Computed values

We ran r2SCAN+rVV10 on TiCr2Te2S4 (Cm, no. 8) (remark: doubtful: it includes the strain energy of another functional's geometry) and found that its formation energy per atom is -0.90 eV atom⁻¹.
When a neutral O interstitial in CrTiWN3 (P3m1) (24-atom cell) is calculated with vdW-DF2 (remark: doubtful), the electronic density of states near the Fermi level (within about 0.4 eV) is 0.463 states/eV per atom, the spin polarization P close to the Fermi level is 5.47 %, the net spin magnetization integrated over the cell is 0.939 Bohr magnetons and the largest local magnetic moment (spin contribution) is 1.770 Bohr magnetons.
We ran rev-vdW-DF2 on AlGa3TeS2Se (Cm) and found that its E_mix (ref. AlGa3Te3Se and AlGa3S3Se, both P3m1) is 15.73 meV atom⁻¹.
We ran r2SCAN+rVV10 on sulfur-site antimony (Sb_S) in 1T-PtS2 (2.78% Sb) and found that its lattice constant a is 3.574 angstrom, its cell parameter along the c axis is 5.001 angstrom, its average distance from the dopant site to its 3 nearest neighbors is 2.615 angstrom and its change in average atomic volume is -1.230 %.
We ran PBEsol+DMFT on a film with its surfaces parallel to the (0001) planes of CoNi2 (about 12 Å thick ({111} on the underlying cubic axes), with Cu for the outermost Ni) and found that its maximum long-time d-shell magnetic moment in the paramagnetic phase is 0.964 Bohr magnetons, its largest instantaneous d-shell magnetic moment is 1.641 Bohr magnetons and its mass enhancement factor is 2.369.
We ran SevenNet-0 (machine-learned potential) on FeCoSn2 (P4/mmm) and found that its volume per atom is 15.4 A^3/atom.
When FeSn4 (P4/mcc) is calculated with DFT-PBEsol, the volume per atom is 22.0 A^3/atom.
When the (001) surface plane of LaTaO4 (I4_1/a, no. 88) (5.7 Å film) is calculated with DFT-HSE06, the valence band maximum below the vacuum level is 7.69 eV.